Computed values

BaI₆K₂Sr (R3), -0.5% equibiaxial strain in (0001); HSE06 hybrid DFT; computed smallest valence-to-conduction band gap at the same k-point: 5.120 eV
Al₃InP₃Sb (Pmm2), (001) in-plane biaxial strain of +3%, no out-of-plane cell relaxation; DFT-LDA; computed smallest valence-to-conduction band gap at the same k-point: 0.868 eV